* In-Ga-Zn oxide (amorphous, 1:1:2 metal atomic ratio), Ga atom (bonded to 4 O; 2.30 Å from the defect) at an O vacancy with one H 3.7 Å away (charge -1; as H on metal; the missing O was bonded to 2 Ga and 1 Zn; the metals nearest to the vacant site are Zn at 1.4 Å, In at 1.9 Å, Zn at 2.3 Å, Ga at 3.0 Å and Zn at 3.3 Å): HSE06 on r2SCAN geometries (remark: such values missed their lab check; a learned potential made the glass; metals trap two of the electrons, and in HSE06 such forms are almost never as stable as charge +1) ⁷¹Ga QCC (C_Q) 22.7 MHz
* gallium(III) nitride, Fe_{i}, spin state with total moment 5 μB for defect charge +3 and 4 μB for defect charge +2: HSE06 + one-dimensional multiphonon theory (remark: other routes probably dominate; the repulsion is overstated; depends on where the coupling is taken; such values missed their lab check badly, and real capture can be far faster) direct multiphonon-emission cross section for valence-band hole capture at 300 K, q = +2 6.4e-23 cm², direct multiphonon-emission cross section for valence-band hole capture at 150 K, q = +2 2e-24 cm², direct multiphonon-emission cross section for valence-band hole capture at 450 K, q = +2 3.3e-22 cm², hole capture coefficient Cp at 300 K by direct multiphonon capture, initial charge state +2 6.4e-16 cm³/s, activation energy of the hole capture cross section near 300 K for charge state +2 0.12 eV